Computed values

- Ni6PtFe in Pmm2, +2% biaxial strain in the (010) plane, other dimensions held: PBEsol (remark: doubtful) elastic strain energy 13.42 meV per atom
- Sn8AuNi in C222, +4.5% uniaxial strain along [001]: r2SCAN calculated Eg 0.00 eV
- W3Mo2 in C2/m: PBEsol density ρ 15.85 g cm⁻³, average nearest-neighbor distance ⟨dNN⟩ 2.719 Å, lattice parameter a 12.96 Å, lattice parameter b 4.458 Å, lattice parameter c 2.722 Å, lattice parameter β (conventional cell) 98.03 degrees
- Ni2PtCoMn4 in P4mm: PET-OMat-S (machine-learned potential) (remark: without LO-TO splitting) highest optical phonon frequency at Γ 275 cm⁻¹
- GaInS2, ultrathin sheet, -1.5% biaxial strain in its plane: CHGNet 0.3.0 (machine-learned potential) elastic strain energy 1.575 meV per atom, average in-plane stress σ2D (+ tensile, − compressive) -0.513 N/m
- BiSbTe3, ultrathin sheet: r2SCAN+D3(BJ) calculated Eg 1.00 eV
- Ru in Fm-3m: PBEsol N(E) within ~0.2 eV of EF 1.045 states/eV per atom, mean Fermi velocity ⟨vF⟩ 6.956 10⁵ m/s, shear modulus (VRH average) 208.4 GPa, VRH Young's modulus 520.3 GPa, C11 527.6 GPa, C44 275.9 GPa; vs experiment: Ru (P63/mmc): shear modulus 172.7 GPa; Ru (hcp, P63/mmc): Young's modulus 431.49 GPa
- SnP in P-6m2: PET-OMAD-S (machine-learned potential) average volume per atom 21.3 Å3/atom
- Li5SbO5 in C2/m, +3% uniaxial strain along [001]: PBEsol me* 0.53 m₀
- Tl3InC3 in P-6m2: PBEsol (remark: doubtful) average nearest-neighbor distance ⟨dNN⟩ 2.194 Å
- WAsBr in P-6m2, at 2 GPa: rev-vdW-DF2 average volume per atom 19.2 Å3/atom
- Ti in P6/mmm: GFN1-xTB (tight binding) lowest optical phonon frequency at Γ (imaginary shown as negative) -48.75 cm⁻¹
- Al3Ag2Y in P6/mmm, on the lattice of YNi2Al3: PBEsol average nearest-neighbor distance ⟨dNN⟩ 2.540 Å, average nearest-neighbor distance at the 6-coordinate Ag site 2.473 Å
- Mo2SSe2Te in P3m1: PBE+D3(BJ) average volume per atom 20.1 Å3/atom
- AlInN2 in Cm: PBEsol average volume per atom 12.8 Å3/atom
- Ni6FeMn in Fm-3m: MACE-MPA-0 (machine-learned potential) E_form -0.11 eV atom⁻¹
- MnBO3 in R-3c: r2SCAN N(E) within ~0.2 eV of EF 0.224 states/eV per atom, spin polarisation in the vicinity of the Fermi level 100 %, max. atomic spin moment ms 3.859 μ_B
- PdPtSi in I-4m2: LDA N(E) within ~0.2 eV of EF 0.424 states/eV per atom, mean Fermi velocity ⟨vF⟩ 6.980 10⁵ m/s
- Au2LiLa3O6 in C2/m: revPBE average volume per atom 19.9 Å3/atom
- MoWTi2Si4 in Pmm2, +1.5% biaxial strain in the (001) plane: PBEsol N(E) within ~0.2 eV of EF 0.421 states/eV per atom, elastic strain energy 6.316 meV per atom, mean in-plane stress σ∥ (positive = tensile) 4.829 GPa
- Mg4PCl5 in P-62m: PET-OMAD-S (machine-learned potential) (remark: without LO-TO splitting) highest optical phonon frequency at Γ 380 cm⁻¹
- HfTiSe2Te2 in P3m1, -1.5% biaxial strain in the (0001) plane: PBE+D3(BJ) average volume per atom 24.1 Å3/atom
- cubic TiSrO3 in Pm-3m, +2% biaxial strain in the (001) plane: rigid-ion Morse (force field) elastic strain energy 7.254 meV per atom, mean in-plane stress σ∥ (positive = tensile) 4.663 GPa
- AlCuAg in Imm2: MACE-MPA-0 (machine-learned potential) (remark: doubtful) average volume per atom 14.7 Å3/atom